C18H15ClN2 (P-1); r²SCAN+rVV10; mean Bader charge (C): 0.11 e; mean Bader charge (H): 0.05 e; mean Bader charge (N): -1.28 e; mean Bader charge (Cl): -0.25 e
Li2CuCdCl6 (C2/c); r²SCAN+U; mean Bader charge (Li): 0.90 e; mean Bader charge (Cu): 1.06 e; mean Bader charge (Cd): 1.24 e; mean Bader charge (Cl): -0.68 e
HgCu2BiLaSr3O10 (P1); r²SCAN+U; mean Bader charge (Sr): 1.61 e; mean Bader charge (La): 2.14 e; mean Bader charge (Bi): 2.26 e; mean Bader charge (Cu): 1.18 e; mean Bader charge (Hg): 0.81 e; mean Bader charge (O): -1.24 e
Pd2Mg (I4/mmm); r2SCAN; mean Bader charge (Mg): 1.59 e; mean Bader charge (Pd): -0.79 e
C6H6As2Cl4N2 (P-1); r²SCAN+rVV10; mean Bader charge (C): 0.24 e; mean Bader charge (H): 0.07 e; mean Bader charge (As): 1.45 e; mean Bader charge (N): -1.37 e; mean Bader charge (Cl): -0.51 e
Pd4CuIn (C2/m); r2SCAN; mean Bader charge (Pd): -0.26 e; mean Bader charge (Cu): 0.22 e; mean Bader charge (In): 0.81 e
C8H4ClNO2 (Pna21); r²SCAN+rVV10; mean Bader charge (C): 0.39 e; mean Bader charge (H): 0.22 e; mean Bader charge (O): -1.19 e; mean Bader charge (N): -1.34 e; mean Bader charge (Cl): -0.26 e
CuMg3Ca (Cmmm); r2SCAN; mean Bader charge (Ca): 1.28 e; mean Bader charge (Mg): 0.66 e; mean Bader charge (Cu): -3.25 e
IrFeZnO6 (P-31c); r²SCAN+U; mean Bader charge (Zn): 1.47 e; mean Bader charge (Fe): 1.96 e; mean Bader charge (Ir): 2.28 e; mean Bader charge (O): -0.95 e
FePt9Ga2 (P4/mmm); r2SCAN; mean Bader charge (Fe): 1.07 e; mean Bader charge (Pt): -0.34 e; mean Bader charge (Ga): 0.99 e
Pt7Ni2 (P-31m); r2SCAN; mean Bader charge (Ni): 0.58 e; mean Bader charge (Pt): -0.17 e
rhombohedral Ni7La2; r2SCAN; mean Bader charge (La): 1.29 e; mean Bader charge (Ni): -0.37 e
Co2Fe4GeSi (P-4m2); r2SCAN; mean Bader charge (Fe): 0.15 e; mean Bader charge (Co): -0.24 e; mean Bader charge (Ge): -0.16 e; mean Bader charge (Si): 0.06 e
Pd2Sc7Se2 (Imm2); r2SCAN; mean Bader charge (Sc): 1.31 e; mean Bader charge (Pd): -2.90 e; mean Bader charge (Se): -1.69 e
Hf(SO4)2·4H2O (Fddd); r²SCAN+rVV10; mean Bader charge (Hf): 2.90 e; mean Bader charge (H): 0.66 e; mean Bader charge (S): 4.12 e; mean Bader charge (O): -1.37 e
FeV2(PO4)3 (P-1); r²SCAN+U; mean Bader charge (Fe): 1.58 e; mean Bader charge (V): 2.20 e; mean Bader charge (P): 3.90 e; mean Bader charge (O): -1.47 e
UCs2Sb2S6 (C2/m); r²SCAN+rVV10; mean Bader charge (Cs): 0.83 e; mean Bader charge (U): 2.17 e; mean Bader charge (Sb): 0.82 e; mean Bader charge (S): -0.91 e
MnV5 (C2/m); r2SCAN; mean Bader charge (V): 0.19 e; mean Bader charge (Mn): -0.96 e
Ti3Ga8Sr3O20 (P-1); r²SCAN+U; mean Bader charge (Sr): 1.69 e; mean Bader charge (Ga): 1.93 e; mean Bader charge (Ti): 2.18 e; mean Bader charge (O): -1.35 e
C6H4N2O10Zn (C2/c); r²SCAN+rVV10; mean Bader charge (Zn): 1.43 e; mean Bader charge (C): 0.75 e; mean Bader charge (O): -0.91 e; mean Bader charge (N): 0.32 e; mean Bader charge (H): 0.64 e
NbTaC2 (R-3m); r2SCAN; mean Bader charge (Ta): 2.04 e; mean Bader charge (Nb): 1.82 e; mean Bader charge (C): -1.93 e
Cu4ZrSi2 (P42/mnm); r2SCAN; mean Bader charge (Zr): 1.60 e; mean Bader charge (Cu): -0.19 e; mean Bader charge (Si): -0.42 e
Al2GaPdRh2Hf3 (Amm2); r2SCAN; mean Bader charge (Hf): 1.63 e; mean Bader charge (Rh): -2.34 e; mean Bader charge (Pd): -2.41 e; mean Bader charge (Ga): -0.25 e; mean Bader charge (Al): 1.22 e
Cs2RhAgH6 (P-3m1); r2SCAN; mean Bader charge (Cs): 0.81 e; mean Bader charge (Rh): 0.16 e; mean Bader charge (Ag): 0.23 e; mean Bader charge (H): -0.33 e
Pd4Cu3Au (Pmma); r2SCAN; mean Bader charge (Pd): -0.15 e; mean Bader charge (Cu): 0.28 e; mean Bader charge (Au): -0.24 e
UIn2I4Cl2 (C2/m); r²SCAN+rVV10; mean Bader charge (In): 0.71 e; mean Bader charge (U): 2.13 e; mean Bader charge (I): -0.56 e; mean Bader charge (Cl): -0.65 e
Ni3Zn2O8 (P63mc); r²SCAN+U; mean Bader charge (Zn): 1.42 e; mean Bader charge (Ni): 1.55 e; mean Bader charge (O): -0.94 e
V2YGdO8 (I-4m2); r2SCAN; mean Bader charge (Gd): 2.25 e; mean Bader charge (Y): 2.32 e; mean Bader charge (V): 2.27 e; mean Bader charge (O): -1.14 e
TaAgO3 (P4/mbm); r2SCAN; mean Bader charge (Ag): 0.72 e; mean Bader charge (Ta): 3.06 e; mean Bader charge (O): -1.26 e
ZrInMnTe3 (Cmcm); r²SCAN+rVV10; mean Bader charge (Mn): 0.76 e; mean Bader charge (In): 0.58 e; mean Bader charge (Zr): 1.63 e; mean Bader charge (Te): -0.99 e
C6H5NS4 (P21/c); r²SCAN+rVV10; mean Bader charge (C): -0.04 e; mean Bader charge (H): 0.11 e; mean Bader charge (N): -1.33 e; mean Bader charge (S): 0.25 e
Sn3AlPt12 (P4/mmm); r2SCAN; mean Bader charge (Pt): -0.49 e; mean Bader charge (Al): 2.15 e; mean Bader charge (Sn): 1.24 e